* monoclinic Ti4HCl in P2/m, No. 10: revPBE density of states N(E) averaged over approximately E_F ± 0.2 eV 0.964 states/eV per atom
* trigonal VS2 in P-3m1, No. 164: PBE+D3(BJ) (remark: doubtful) density of states N(E) averaged over approximately E_F ± 0.2 eV 0.686 states/eV per atom